Calculated properties

The (1 0 0) surface of MgLa$_{2}$N$_{2}$ (magnesium lanthanum nitride) (space group I4/mmm) (9.3 Å film) was studied in HISS+SOC, where its calculated band gap equals 0.0 eV.
A N substitutional on O (N$_\text{O}$) (site 2 of 2) in kotoite-type Mn$_{3}$B$_{2}$O$_{6}$ (1 in 24) was studied in PBEsol (remark: not the ground state), where its net spin magnetization integrated over the cell equals 59 μB and its maximum atom-resolved spin moment equals 4.296 μB.